Computed values

| Compound | System | Theory | Remark | Initial-state O 1s core-level shift (CLS) from the mean O binding energy in the defect-free film [eV] | Initial-state oxygen 1s core-electron binding energy minus that of the same atom without the defect [eV] |
|---|---|---|---|---|---|
| amorphous In-Zn-O with In:Zn = 1:5 | O atom (bonded to 4 Zn; 3.14 Å from the defect) at an O vacancy holding two H (charge 0; as two H on metals; the missing O was bonded to 4 Zn; nearest metals Zn at 1.9 Å, Zn at 1.9 Å, Zn at 2.3 Å, Zn at 2.4 Å and Zn at 3.1 Å) | r2SCAN | not checked against measurements; a learned potential made the glass; with the core hole its sign may differ | 0.21 | 0.14 |
| amorphous In-Ga-O with In:Ga = 1:5 | O atom (bonded to 2 In and 2 Ga; 3.99 Å from the defect) at an O vacancy (charge 0; the missing O was bonded to 3 Ga; nearest metals Ga at 1.9 Å, Ga at 2.2 Å, Ga at 2.4 Å, Ga at 2.6 Å and Ga at 3.9 Å) | r2SCAN | not checked against measurements; a learned potential made the glass; with the core hole its sign may differ | -0.30 | 0.31 |
| underdense amorphous InGaZnO4 of density 5.24 g/cm³ | O atom (bonded to 1 In and 2 Zn; 3.94 Å from the defect) at an O vacancy (charge +2; the missing O was bonded to 1 In, 1 Ga and 1 Zn; nearest metals Zn at 1.8 Å, In at 2.3 Å, Ga at 2.5 Å, Ga at 3.5 Å and In at 4.0 Å) | r2SCAN | not checked against measurements; a learned potential made the glass; includes a lasting rearrangement of the glass; without the cell's charged background, about 0.2 eV higher per unit of positive charge; with the core hole its sign may differ | -0.38 | 0.32 |
| amorphous In-Zn oxide (In:Zn = 1:3) | O atom (bonded to 4 In; 2.75 Å from the defect) at an O vacancy (charge +2; the missing O was bonded to 2 In and 2 Zn; nearest metals Zn at 2.3 Å, Zn at 2.4 Å, In at 2.5 Å, In at 2.6 Å and Zn at 2.9 Å) | r2SCAN | not checked against measurements; a learned potential made the glass; without the cell's charged background, about 0.2 eV higher per unit of positive charge; with the core hole its sign may differ | 0.29 | 0.29 |
| In-Ga-Zn oxide (amorphous, 1:1:4 metal atomic ratio) | O atom (bonded to 1 In and 3 Zn; 2.96 Å from the defect) at an O vacancy (charge 0; the missing O was bonded to 4 Zn; nearest metals Zn at 1.6 Å, Zn at 1.9 Å, Zn at 1.9 Å, Zn at 3.0 Å and In at 3.6 Å) | r2SCAN | not checked against measurements; a learned potential made the glass; with the core hole its sign may differ | 0.32 | 0.03 |
| amorphous In-Ga-O with In:Ga = 1:2 | O atom (bonded to 3 In and 1 Ga; 3.90 Å from the defect) at an O vacancy holding two H (charge +2; as one H on metal and a hydroxyl; the missing O was bonded to 3 Ga; nearest metals Ga at 2.0 Å, Ga at 2.1 Å, Ga at 2.3 Å, Ga at 2.8 Å and Ga at 3.1 Å) | r2SCAN | not checked against measurements; a learned potential made the glass; without the cell's charged background, about 0.2 eV higher per unit of positive charge; with the core hole its sign may differ | 0.24 | 0.12 |
| amorphous In-Zn-O with In:Zn = 2:1 | O atom (bonded to 2 In and 2 Zn; 3.12 Å from the defect) at an O vacancy with one H 3.7 Å away (charge -1; as H on metal; the missing O was bonded to 1 In and 2 Zn; the metals nearest to the vacant site are Zn at 1.7 Å, In at 1.8 Å, Zn at 1.8 Å, Zn at 3.0 Å and In at 3.4 Å) | r2SCAN | not checked against measurements; a learned potential made the glass; it may ionize in a larger cell; metals trap two of the electrons, and in HSE06 such forms are almost never as stable as charge +1; without the cell's charged background, about 0.2 eV higher per unit of positive charge; with the core hole its sign may differ | -0.01 | -0.15 |
| amorphous In-Ga-Zn oxide (In:Ga:Zn = 2:1:3) | O atom (bonded to 1 In, 1 Ga and 2 Zn; 2.82 Å from the defect) at an O vacancy holding one H (charge -1; as H on metal; the missing O was bonded to 2 In and 1 Ga; nearest metals Ga at 2.0 Å, In at 2.4 Å, In at 2.4 Å, Zn at 3.1 Å and Ga at 3.1 Å) | r2SCAN | not checked against measurements; a learned potential made the glass; it may ionize in a larger cell; metals trap two of the electrons, and in HSE06 such forms are almost never as stable as charge +1; includes a lasting rearrangement of the glass; without the cell's charged background, about 0.2 eV higher per unit of positive charge; with the core hole its sign may differ | -0.50 | 0.11 |
| amorphous Ga-Zn oxide (Ga:Zn = 1:2) | O atom (bonded to 1 Ga and 2 Zn; 3.15 Å from the defect) at interstitial H (charge -1; as H on metal; nearest metals Zn at 1.7 Å, Ga at 1.8 Å, Ga at 2.7 Å, Zn at 2.8 Å and Zn at 3.0 Å) | r2SCAN | not checked against measurements; a learned potential made the glass; usually not the lowest form at this charge; includes a lasting rearrangement of the glass; without the cell's charged background, about 0.2 eV higher per unit of positive charge; with the core hole its sign may differ | -0.21 | 0.14 |
| amorphous Ga-Zn-O with Ga:Zn = 1:1 | O atom (bonded to 4 Zn; 3.13 Å from the defect) at an O vacancy holding two H (charge 0; as two H on metals; the missing O was bonded to 2 Ga and 1 Zn; nearest metals Ga at 1.8 Å, Zn at 2.0 Å, Zn at 3.0 Å, Zn at 3.1 Å and Ga at 3.2 Å) | r2SCAN | not checked against measurements; a learned potential made the glass; includes a lasting rearrangement of the glass; with the core hole its sign may differ | -0.49 | 0.08 |
| amorphous In-Zn-O with In:Zn = 1:2 | O atom (bonded to 2 In and 2 Zn; 3.50 Å from the defect) at an O vacancy (charge +2; the missing O was bonded to 1 In and 3 Zn; nearest metals Zn at 1.9 Å, Zn at 2.3 Å, In at 2.3 Å, Zn at 2.6 Å and Zn at 2.9 Å) | r2SCAN | not checked against measurements; a learned potential made the glass; without the cell's charged background, about 0.2 eV higher per unit of positive charge; with the core hole its sign may differ | 0.05 | -0.08 |
| In-Ga-Zn oxide (amorphous, 1:2:1 metal atomic ratio) | O atom (bonded to 2 In and 2 Zn; 3.68 Å from the defect) at interstitial H (charge -1; as a hydroxyl; nearest metals Ga at 2.3 Å, Ga at 2.4 Å, In at 2.5 Å, Ga at 2.6 Å and In at 2.9 Å) | r2SCAN | not checked against measurements; a learned potential made the glass; metals trap two of the electrons, and in HSE06 such forms are almost never as stable as charge +1; includes a lasting rearrangement of the glass; without the cell's charged background, about 0.2 eV higher per unit of positive charge; with the core hole its sign may differ | -0.30 | -0.04 |
| In-Ga-Zn oxide (amorphous, 5:1:3 metal atomic ratio) | O atom (bonded to 2 In, 1 Ga and 1 Zn; 2.69 Å from the defect) at an O vacancy with one H 3.8 Å away (charge -1; as H on metal; the missing O was bonded to 1 Ga and 2 Zn; the metals nearest to the vacant site are In at 1.6 Å, In at 1.8 Å, Zn at 1.9 Å, Zn at 3.5 Å and In at 3.6 Å) | r2SCAN | not checked against measurements; a learned potential made the glass; it may ionize in a larger cell; metals trap two of the electrons, and in HSE06 such forms are almost never as stable as charge +1; without the cell's charged background, about 0.2 eV higher per unit of positive charge; with the core hole its sign may differ | 0.02 | -0.06 |
| In-Ga-Zn oxide (amorphous, 3:2:1 metal atomic ratio) | O atom (bonded to 2 In, 1 Ga and 1 Zn; to 1 In, 1 Ga and 1 Zn without the defect; 3.46 Å from the defect) at an O vacancy holding one H (charge +1; as H on metal; the missing O was bonded to 1 In and 2 Ga; nearest metals Ga at 1.7 Å, Ga at 2.1 Å, In at 2.5 Å, Ga at 3.0 Å and Zn at 3.6 Å) | r2SCAN | not checked against measurements; a learned potential made the glass; without the cell's charged background, about 0.2 eV higher per unit of positive charge; with the core hole its sign may differ | 0.42 | 0.03 |
| amorphous Ga-Zn-O with Ga:Zn = 5:1 | O atom (bonded to 3 Ga; 3.64 Å from the defect) at an O vacancy (charge +2; the missing O was bonded to 3 Ga; nearest metals Ga at 1.8 Å, Ga at 2.4 Å, Ga at 2.6 Å, Ga at 2.9 Å and Ga at 3.3 Å) | r2SCAN | not checked against measurements; a learned potential made the glass; includes a lasting rearrangement of the glass; without the cell's charged background, about 0.2 eV higher per unit of positive charge; with the core hole its sign may differ | 0.26 | -0.33 |
| amorphous Ga-Zn-O with Ga:Zn = 1:5 | O atom (bonded to 4 Zn; 2.52 Å from the defect) at an O vacancy (charge +2; the missing O was bonded to 1 Ga and 2 Zn; nearest metals Zn at 1.8 Å, Zn at 1.8 Å, Ga at 2.9 Å, Zn at 3.1 Å and Zn at 3.5 Å) | r2SCAN | not checked against measurements; a learned potential made the glass; without the cell's charged background, about 0.2 eV higher per unit of positive charge; with the core hole its sign may differ | 0.01 | 0.47 |